Computed values

Compound; Symmetry; System; Functional; Result
ordered Cd0.5Zn0.5S0.5Se0.5; P3m1; -; SevenNet-0 (machine-learned potential); lowest zone-centre optic mode frequency (negative when imaginary) 47.83 cm-1
ordered HgS0.5Te0.5; P-4m2; using the Cd2STe cell parameters; PET-OMat-S (machine-learned potential); "elastic tensor component C44 10.23 GPa; VRH Poisson's ratio 0.396; polycrystalline P-wave velocity 2.793 km s⁻¹; transverse sound velocity vt of the polycrystalline aggregate 1.158 km s⁻¹; ΘD (elastic) 124.2 K"